Calculated properties

PBEsol gives Cr$_{5}$CoGa$_{3}$ (space group I4mm) a shear modulus μ of 101 GPa and an elastic modulus of 257 GPa.
r²SCAN predicts that LiCo2Rh (space group F-43m) has a largest site-resolved magnetic moment of 2.27 μ_B, a saturation magnetisation μ_0M_s of 1.14 T, an absolute DOS spin polarization at E$_{F}$ of 61 % and an energy of the lowest non-ferromagnetic order relative to the ferromagnetic state of 193 meV per magnetic atom.
r²SCAN gives CoAuO$_{2}$ (space group Cmmm) a ΔE$_{f}$ of -0.66 eV/atom.
r²SCAN predicts that MoMn$_{2}$C (space group Pnma) has a mean atomic volume of 10.9 A^3/atom.
r²SCAN gives a (110)-oriented surface of W$_{2}$Tc$_{2}$H$_{3}$ (space group Pbam) a surface energy per unit area of 2.27 J/m^2.
r²SCAN predicts that Cr$_{3}$RuN (space group Pm$\bar{3}$m) has a mass density of 7.63 g/cm3, a cohesive energy (E$_{coh}$) of 4.46 eV/atom and a density of states at the Fermi level of 0.93 per eV per atom.
r²SCAN+U predicts that Mn3Cr2Ge3O12 (space group Ia-3d) has a stabilization energy of the most stable spin configuration found, collinear or not, relative to the trial's own configuration of 0.0 meV per magnetic atom, an energy lowering due to spin noncollinearity with the structure frozen of 0.0 meV per magnetic atom, a stabilisation energy of non-collinear magnetic order with respect to the lowest-energy collinear order of 0.0 meV per magnetic atom, an energy gain of noncoplanar order over the lowest coplanar or collinear state of 0.0 meV per magnetic atom, an energy of the FM state above the lowest magnetic order (collinear or noncollinear) of 0.0 meV per magnetic atom and a magnetisation with non-collinear order allowed of 1.12 T.
r²SCAN predicts that Fe$_{2}$Nb$_{4}$O$_{13}$ (space group C2/m) has a shear modulus μ of 54 GPa and an elastic modulus of 146 GPa.
r²SCAN gives protactinium metal (space group Pm$\bar{3}$n) a magnetic moment per atom of 0.00 μB/atom.
r²SCAN+U+rVV10 gives tungsten dioxydichloride (space group Pmc2$_{1}$) a ΔE$_{f}$ of -1.63 eV/atom. In experiments on WO2Cl2 (phase not stated), the formation enthalpy is -791 kJ/mol (single crystal).
r²SCAN+rVV10 gives NbFeNiAs (space group P4$_{2}$/mmc) a magnetic moment per atom of 0.00 μB/atom.
HSE06 gives KNa2AcBi2Se6 (space group C2/m) a calculated band gap of 2.68 eV.
r²SCAN gives VCr$_{2}$Cu (space group Cmme) a mass density of 7.16 g/cm3, an energy relative to competing phases of 40 meV per atom, a cohesive energy (E$_{coh}$) of 3.85 eV/atom and a density of states at the Fermi level of 0.38 per eV per atom.
r²SCAN+U+rVV10 gives manganese difluoride (space group Pa$\bar{3}$) a stabilization energy of the most stable spin configuration found, collinear or not, relative to the trial's own configuration of 0.0 meV per magnetic atom, an energy lowering due to spin noncollinearity with the structure frozen of 0.0 meV per magnetic atom, a stabilisation energy of non-collinear magnetic order with respect to the lowest-energy collinear order of 0.0 meV per magnetic atom, an energy gain of noncoplanar order over the lowest coplanar or collinear state of 0.0 meV per magnetic atom, an energy of the FM state above the lowest magnetic order (collinear or noncollinear) of 15 meV per magnetic atom and a magnetisation with non-collinear order allowed of 0.00 T.
r²SCAN+rVV10 gives the (100) surface of Mg3CdTe4 (space group P-43m) a surface energy per unit area of 0.60 J/m^2.
r²SCAN gives zirconium oxide sulfide (space group P$\bar{6}$2m) a magnetic moment per atom of 0.00 μB/atom.
PBEsol predicts that V$_{3}$Zn$_{3}$C (space group Fd$\bar{3}$m) has a mass density of 7.15 g/cm3, an energy relative to competing phases of -12 meV per atom and a density of states at the Fermi level of 0.39 per eV per atom.
r²SCAN gives Cu3GaO6 (space group P21/c) a magnetic moment per atom of 0.00 μB/atom.
r²SCAN+rVV10 predicts that TiNb$_{4}$Se$_{8}$ (space group P6$_{3}$/mmc) has a bulk modulus B$_{0}$ of 76 GPa.
r²SCAN+rVV10 gives Zr$_{2}$As$_{2}$Te (space group R$\bar{3}$m) a ΔE$_{f}$ of -1.10 eV/atom.
HSE06 gives Fe2AlMoO6 (space group R3) a magnetic moment per atom of 0.70 μB/atom.
r²SCAN+rVV10 predicts that CoAgAs (space group P21/m) has a calculated band gap of 0.00 eV.
r²SCAN gives Cu3SiO5 (space group Pmn21) a mean atomic volume of 10.8 A^3/atom.
HSEsol gives hexagonal-diamond germanium a calculated minimum direct band gap of 0.39 eV, a mass density of 5.40 g/cm3 and an energy relative to competing phases of 16 meV per atom. Experiment gives Ge (Fd-3m) a density of 5.33 g/cm³ (300 K, intrinsic).